Computed values

According to r2SCAN, TaCoRu [Imma] (remark: doubtful: it includes the strain energy of another functional's geometry) has a formation energy referenced to the Fd-3m phases of TaCo2 and TaRu2 of 8.484 meV/atom.